Simulation summary

Crystal  Space group  Case  Functional  Remark  Result
Zn2MgO3  No. 156  +3% biaxial strain in the (0001) plane, other dimensions held  PET-OMAD-S (machine-learned potential)  -  ΔE vs. the undeformed cell 19.52 meV atom⁻¹; mean in-plane stress σ_∥ (positive = tensile) 8.262 GPa
BaLiAs  No. 187  +2.4% biaxial strain in the (0001) plane, other dimensions held  SevenNet-l3i5 (machine-learned potential)  -  lowest ω_opt(Γ) (< 0 if imaginary) 45.77 cm^-1
AlB3N3P  Pmm2  at 1.5 GPa  PBE+D3(BJ)  doubtful  orientationally averaged effective hole mass (harmonic average) 0.455 m_e
IrCoMo6  No. 200  +0.75% biaxial strain in the (111) plane  PET-OMat-S (machine-learned potential)  -  mean atomic volume 15 Å³/atom